tin monoxide (Pmn21); optB88-vdW; theoretical smallest direct gap: 1.988 eV [expt.: SnO (P4/nmm): smallest direct gap = 2.27 eV]